Calculated properties

MnPd6Al (No. 123), neutral interstitial C atom, pure-element reservoirs, 32-atom supercell
functional: r²SCAN+rVV10
remark: doubtful: it includes the strain energy of another functional's geometry
E_form: 1.14 eV